DFT results

r2SCAN ΔSCF on r2SCAN+rVV10 geometries run on bare monoclinic-phase ZrO2 (-111) substrate, C atom (bonded to 3 H and In; C-In 2.16 Å) of intact adsorbed InMe3, θ = 0.75 nm⁻² (remark: not checked against measurements) finished: core-level C 1s binding-energy shift (relative to C bonded to 3 H and In in gaseous InMe3) = -1.02 eV, initial-state part of the C 1s shift (relative to C bonded to 3 H and In in gaseous InMe3) = -0.09 eV, final-state (screening) part of the C 1s shift (relative to C bonded to 3 H and In in gaseous InMe3) = -0.93 eV
HSE06 on r2SCAN geometries run on amorphous indium-zinc oxide (1:1 In:Zn), O atom (bonded to 3 In and 1 Zn; 2.00 Å from the defect) at an O vacancy (charge +2; the missing O was bonded to 3 In and 1 Zn; nearest metals Zn at 1.8 Å, In at 2.5 Å, In at 2.7 Å, In at 2.7 Å and Zn at 3.0 Å) (remark: such values missed their lab check; a learned potential made the glass; includes a lasting rearrangement of the glass) finished: quadrupole coupling C_Q of ¹⁷O = -3.06 MHz
PBEsol ΔSCF on r2SCAN+rVV10 geometries run on Ir(111) with one fcc-bound O atom per four top-layer Ir atoms (2×2 periodicity), N atom (in C3CoNO4; bonded to O and Co, and to Ir of the surface) of reacted Co(CO)3(NO) (split into C2CoNO3 (on Ir) and CO (on Ir and O)), θ = 0.98 nm⁻² (remark: not checked against measurements; other products may be lower) finished: core-level N 1s binding-energy shift (relative to N bonded to O and Co in gaseous Co(CO)3(NO), after adding the adsorbate-free surface's work function) = -2.60 eV
HSE06-D3(BJ)//r2SCAN+rVV10 run on LiF(100), ligand transfer F* + PCl3 → Cl* + PFCl2, which hands Cl to a top Li atom (originally bonded to 5 F), A = 1.18 nm² per surface cell (remark: not checked against measurements) finished: adsorption energy before reaction (negative if bound) = -0.64 eV, reaction energy (from the separated reactants to the separated products, in the surface's lowest form found) = -0.13 eV
r2SCAN on HSE06 geometries run on baddeleyite-type hafnium(IV) oxide, silicon–carbon complex (Si_Hf–C_O), charge -1, spin 1/2, on the O site with 4 Hf at a mean 2.20 Å, about C1 symmetry, nucleus: O with 3 Hf at 2.03 to 2.14 Å, 3.06 Å from the atom with the most spin (remark: this charge is never the stable one) finished: quadrupole coupling eQVzz/h of ¹⁷O = -0.71 MHz, net spin on the atom (in its Voronoi cell) = 0.029 electrons
r2SCAN on r2SCAN+rVV10 geometries run on pristine copper (111) substrate, adsorbed product of the step OH* → O* + H* (earlier: OH is adsorbed alone), θ = 1.14 nm⁻² (remark: the product may have lower forms) finished: work function with the adsorbate = 5.11 eV
r2SCAN+rVV10 run on a 4-atom Mg cluster on bare MgO(100), lowest flat-lying form finished: shortest Mg-Mg distance within the cluster = 2.97 Å, shortest distance to a surface O atom = 2.13 Å, net Hirshfeld spin moment on the cluster = 0.0 μB, adhesion energy against the free cluster frozen in this shape (positive if bound) = 2.63 eV
HSE06 run on ordered Ga0.125Al0.875N in #8, gallium-site silver (Ag_Ga), ordered phase of the alloy finished: emission width at 300 K (electron capture at charge -1) = 0.53 eV